rev-vdW-DF2 gives CGePbSn in No. 156 an a of 3.638 angstrom, a lattice parameter c of 16.14 angstrom, a density of 7.368 g/cc and an average nearest-neighbor distance of 2.454 angstrom.
PET-MAD-S 1.6 (machine-learned potential) gives TlInBi2 in P4/mmm a lowest Γ-point phonon frequency excluding acoustic modes (imaginary reported as negative) of 21.43 1/cm.
DFT-PBE gives Hf₂In₂O₇ in No. 12 a Voigt–Reuss–Hill shear modulus of 25.69 GPa, a modulus of elasticity (Hill average) of 71.42 GPa, a Poisson's ratio (Voigt–Reuss–Hill average) of 0.390, a longitudinal wave speed cL in a polycrystal of 4.585 km s⁻¹ and a polycrystalline transverse sound velocity of 1.945 km s⁻¹.
PBE+D3(BJ) gives B₃InN₃P in No. 25 a ΔEf of -0.07 eV/atom.